At the PET-OMAD-S (machine-learned potential) level, the (010) surface plane of TiZr2N in No. 71 (6.1 Å thick layer) shows a surface energy of 1.75 J/m2.
At the r²SCAN level, the (100) surface plane of In3CuLa in No. 107 (4.5 Å thick layer) shows a surface energy of 0.89 J/m2.
According to MACE-MPA-0 (machine-learned potential), the (100) surface plane of FeBaSi3 in No. 107 (12.7 Å thick layer) has a surface energy of 0.85 J/m2.
According to LDA, the (100) surface plane of In5P2AsSb2 in No. 44 (6.5 Å thick layer) (remark: doubtful: it includes the strain energy of another functional's geometry) has a surface energy of 0.64 J/m2.
According to HSE06, the (10-10) surface plane of Al6IrSi2 in No. 189 (5.8 Å thick layer) (remark: doubtful: it includes the strain energy of another functional's geometry) has a surface energy of 0.99 J/m2.
At the r²SCAN level, the (010) surface plane of Ag3GeS4 in No. 31 (13.6 Å thick layer) shows a surface energy of 0.19 J/m2.
At the EAM (force field) level, the (110) surface plane of Mo4W2Ta in No. 107 (8.9 Å thick layer) shows a surface energy of 2.25 J/m2.
According to PET-OMat-S (machine-learned potential), the (100) surface plane of AgSrBa2 in No. 62 (8.5 Å thick layer) has a surface energy of 0.32 J/m2.
At the PBEsol level, the (100) surface of CdGaNO in Pca21 (11.6 Å film) shows a surface energy of 1.21 J/m2.
According to PBEsol, the (110) surface plane of In4MgCa3 in No. 123 (13.1 Å thick layer) (remark: doubtful: the cell's symmetry or starting geometry may have kept it from a lower structure) has a surface energy of 0.65 J/m2.
According to HSE06, the (010) surface plane of Bi2Rh2Y in No. 59 (7.1 Å thick layer) (remark: doubtful: it includes the strain energy of another functional's geometry) has a surface energy of 0.85 J/m2.
At the PET-OMAD-S (machine-learned potential) level, the (100) surface of Pb2HgS3 in C2/m (6.0 Å film) shows a surface energy of 0.54 J/m2.
At the HSE06 level, the (10-10) surface plane of Zr6SiSb2 in No. 189 (13.0 Å thick layer) (remark: doubtful: it includes the strain energy of another functional's geometry) shows a surface energy of 1.62 J/m2.
According to r²SCAN, the (010) surface plane of LaCO in No. 12 (5.9 Å thick layer) (remark: doubtful: it includes the strain energy of another functional's geometry) has a surface energy of 0.94 J/m2.
According to vdW-DF-cx, the (100) surface plane of VHfO4 in No. 12 (12.1 Å thick layer) (remark: doubtful: it includes the strain energy of another functional's geometry) has a surface energy of 1.14 J/m2.
At the rev-vdW-DF2 level, the (10-10) surface of CaPt2In in P63/mmc (3.9 Å film) (remark: doubtful: it includes the strain energy of another functional's geometry) shows a surface energy of 1.41 J/m2.
At the PBEsol level, the (11-20) surface plane of SnLiRbF6 in No. 149 (8.1 Å thick layer) shows a surface energy of 0.67 J/m2.
At the r²SCAN level, the (100) surface plane of Ga3ZnCa in No. 107 (8.3 Å thick layer) shows a surface energy of 0.91 J/m2.
According to SCAN+rVV10, the (10-11) surface plane of Ba2SeH2 in No. 164 (17.3 Å thick layer) (remark: doubtful: it includes the strain energy of another functional's geometry) has a surface energy of 0.79 J/m2.
At the OFR2 level, the (100) surface of RhGaO4 in I41md (9.5 Å film) (remark: doubtful: it includes the strain energy of another functional's geometry) shows a surface energy of 1.23 J/m2.
According to HSE06, the (11-20) surface plane of Al2In2AsSb3 in No. 156 (8.8 Å thick layer) (remark: doubtful: it includes the strain energy of another functional's geometry) has a surface energy of 0.45 J/m2.
According to r²SCAN, the (100) surface plane of In4GeS3 in No. 59 (13.9 Å thick layer) has a surface energy of 0.30 J/m2.
At the PET-OMAD-S (machine-learned potential) level, the (11-20) surface plane of ZrHf3C2N2 in No. 160 (8.1 Å thick layer) shows a surface energy of 3.29 J/m2.
At the r²SCAN+rVV10 level, the (11-20) surface plane of MnSc2MgO6 in No. 148 (10.5 Å thick layer) (remark: doubtful: it includes the strain energy of another functional's geometry) shows a surface energy of 1.64 J/m2.
According to PET-OMAD-S (machine-learned potential), the (010) surface plane of TlHClBr in No. 8 (7.5 Å thick layer) has a surface energy of 0.09 J/m2.
At the r²SCAN level, the (10-11) surface plane of Ca4S3 in No. 166 (10.2 Å thick layer) shows a surface energy of 1.08 J/m2.
According to PBEsol, the (110) surface of Cu5Al4 in I4/mmm (22.2 Å film) has a surface energy of 1.50 J/m2.
At the PBEsol level, the (10-10) surface plane of GaIn2N3 in No. 164 (11.1 Å thick layer) shows a surface energy of 1.94 J/m2.
At the r²SCAN+SOC level, the (110) surface plane of ordered Zr0.8Ti0.2N in No. 87 (20.1 Å thick layer) (remark: doubtful: it includes the strain energy of another functional's geometry) shows a surface energy of 2.33 J/m2.
According to PET-MAD-S 1.6 (machine-learned potential), the (0001) surface plane of Bi2Se3 in No. 167 (9.7 Å thick layer) has a surface energy of 0.33 J/m2.
At the optB88-vdW level, the (0001) surface plane of Pb3Ba in No. 166 (14.3 Å thick layer) (remark: doubtful: it includes the strain energy of another functional's geometry) shows a surface energy of 0.47 J/m2.
According to HSEsol, the (101) surface plane of Ga4Mn2Y in No. 139 (8.0 Å thick layer) (remark: doubtful: it includes the strain energy of another functional's geometry) has a surface energy of 0.96 J/m2.